crystal, system, functional, remark, "Mo 3d5/2 binding energy (referenced to the Fermi level, calibrated to one measured line) [eV]", Mo 3d5/2 relative binding energy (substrate line set to zero) [eV]
bare Mo(110), "surface Mo atom (bonded to 10 Mo, and to S of the adsorbate; 0.1 Å above the adsorbate-free surface's top heavy atom; one of 2 alike) beside intact adsorbed EtSH, coverage 0.89 per nm²", RPBE ΔSCF on r2SCAN+rVV10 geometries, "its lab check passed, but had no case like this; at best metastable, as a reacted form is lower", 227.71, -0.19